Simulation summary

## amorphous In-Ga-Zn oxide (In:Ga:Zn = 2:2:1), In atom (bonded to 5 O at 2.03 to 2.29 Å), defect-free, quenched sample 5
LAK on r²SCAN geometries results
remark: such values missed their lab check, which had only other elements; a learned potential made the glass
QCC C_Q for In-115: -265 MHz

## TiN(111), with a full layer of O in the places of the next N, and H on one O in three, O atom (bonded to Ru) of intact adsorbed RuO4, coverage 1.08 per nm²
PBEsol ΔSCF on r²SCAN+rVV10 geometries results
remark: its lab check passed, but had no case like this; an idealized termination; partly dissociated, with a bond stretched by over 18%; a bond of the surface opens; a charge-transfer final state, so the main line may lie higher
binding energy Eb of the oxygen 1s level with respect to the Fermi energy after calibration to one experimental line: 530.38 eV

## adsorbate-free α-Al2O3(0001), ordered monolayer of the carboxylic acid C9H18O2 (R-COOH → RCOO* + H*, R = octyl, H* on a surface anion)
r²SCAN+rVV10 on rev-vdW-DF2 geometries results
remark: not checked against measurements; a small difference, which magnifies errors
differential reaction energy per molecule from 2.56 to 3.41 molecules/nm² (negative = favorable): -3.4 eV
differential reaction energy per molecule from 3.41 to 5.11 molecules/nm² (negative = favorable): -2.7 eV

## Ge(100) slab with H surface coverage of 6.3 atoms per square nanometre, built from the bare p(2×2) surface with buckled dimers, 1.28 nm² supercell
r²SCAN+rVV10 results
number of severed backbonds in the slab cell: 0.0

## regular zinc-oxygen bond near the interface of amorphous SiO2 on amorphous InGaZnO4, 0.6 Å into the amorphous SiO2 from interface 1, total charge 0, reaction: among the atoms of Zn-O + NH3, a step that breaks In-O, In-O, Zn-O, Zn-O, Zn-O, Si-N and N-H and forms In-O, Zn-N, Zn-O, Zn-N and O-H
r2SCAN meta-GGA results
remark: one path at one site in one model; a more direct path may be much lower; may include a change elsewhere in the stack; not checked against measurements
saddle-point energy relative to the neutral site and NH3 at infinite separation: 3.41 eV

## monoclinic HfO2 (space group P21/c), Au on Hf's site, charge +2, spin 1/2, about C1 symmetry, nucleus: O with 3 Hf at 2.15 to 2.20 Å, with the most spin
HSE06 hybrid DFT results
oxygen-17 hyperfine interaction tensor eigenvalue closest to zero: 70.6 MHz
¹⁷O principal hyperfine coupling constant (middle by magnitude): 71.2 MHz
largest-magnitude principal value of the ¹⁷O hyperfine tensor: -289 MHz
core spin-polarisation contribution to A_iso(¹⁷O): 103 MHz

## α-quartz SiO2 (space group P3221), B on Si's site next to a vacancy of O, charge 0, spin 1/2, about C1 symmetry, nucleus: O with 1 B at 1.36 Å and 1 Si at 1.62 Å, 3.55 Å from the atom with the most spin
r²SCAN on HSE06 geometries results
¹⁷O nuclear quadrupole coupling e²Qq/h: -5.62 MHz
site spin magnetisation (Voronoi-cell integration): 0.016 electrons

## zinc-blende GaN doped with 12.5% Ca on the cation sublattice and compensated by 4.17% vacancies on the N sublattice, fully relaxed Ga42Ca6N46 supercell, one special quasi-random structure
HSE06 on r²SCAN+rVV10 geometries results
remark: not checked against measurements
VBM relative to wurtzite, aligned at the anions: 0.09 eV
CBM offset from the wurtzite phase with alignment at the anions: 0.47 eV